When Sc₄PdCu₂Zn [No. 166] is calculated with DFT-r2SCAN, the principal EFG component Vzz at the Pd site is -0.39 ×10²¹ V/m², the EFG asymmetry parameter η at the Pd site is 0.00, the Pd quadrupolar coupling constant CQ (absolute value) is 6.21 MHz, the highest nuclear quadrupole resonance frequency of palladium is 1.86 MHz, the principal EFG component Vzz at the Cu site is 0.25 ×10²¹ V/m² and the EFG asymmetry parameter η at the Cu site is 0.00.

When BaAlGeF [P4/nmm] is calculated with DFT-r2SCAN, the principal EFG component Vzz at the F site is 0.90 ×10²¹ V/m² and the EFG asymmetry parameter η at the F site is 0.00.

We ran r2SCAN+rVV10 on CsUH₂Br₈ [No. 2] and found that its principal EFG component Vzz at the Cs site is 1.48 ×10²¹ V/m², its EFG asymmetry parameter η at the Cs site is 0.89, its Cs quadrupolar coupling constant CQ (absolute value) is 0.123 MHz, its highest nuclear quadrupole resonance frequency of cesium is 0.024 MHz, its principal EFG component Vzz at the H site is 1.79 ×10²¹ V/m² and its EFG asymmetry parameter η at the H site is 0.01.

We ran r2SCAN+rVV10 on C₁₂H₁₂CoN₈O₂ [No. 14] and found that its principal EFG component Vzz at the Co site is -11.7 ×10²¹ V/m², its EFG asymmetry parameter η at the Co site is 0.81, its Co quadrupolar coupling constant CQ (absolute value) is 119 MHz, its highest nuclear quadrupole resonance frequency of cobalt is 23.6 MHz, its principal EFG component Vzz at the O site is 16.5 ×10²¹ V/m² and its EFG asymmetry parameter η at the O site is 0.98.

When La₂Ni₆AlSi [No. 12] is calculated with DFT-r2SCAN, the principal EFG component Vzz at the La site is -4.62 ×10²¹ V/m², the EFG asymmetry parameter η at the La site is 0.61, the La quadrupolar coupling constant CQ (absolute value) is 23.0 MHz, the highest nuclear quadrupole resonance frequency of lanthanum is 4.74 MHz, the principal EFG component Vzz at the Al site is -3.49 ×10²¹ V/m² and the EFG asymmetry parameter η at the Al site is 0.33.

When CdSiN₂ [No. 122] is calculated with DFT-r2SCAN, the principal EFG component Vzz at the Cd site is 12.4 ×10²¹ V/m², the EFG asymmetry parameter η at the Cd site is 0.00, the principal EFG component Vzz at the Si site is -0.51 ×10²¹ V/m², the EFG asymmetry parameter η at the Si site is 0.00, the principal EFG component Vzz at the N site is -1.31 ×10²¹ V/m² and the EFG asymmetry parameter η at the N site is 0.42.

We ran r2SCAN+rVV10 on AgSbS [No. 62] and found that its principal EFG component Vzz at the S site is 13.1 ×10²¹ V/m², its EFG asymmetry parameter η at the S site is 0.03, its S quadrupolar coupling constant CQ (absolute value) is 21.9 MHz and its highest nuclear quadrupole resonance frequency of sulfur is 11.0 MHz.

When Ta₅W [No. 65] is calculated with DFT-r2SCAN, the principal EFG component Vzz at the W site is -1.97 ×10²¹ V/m² and the EFG asymmetry parameter η at the W site is 0.77.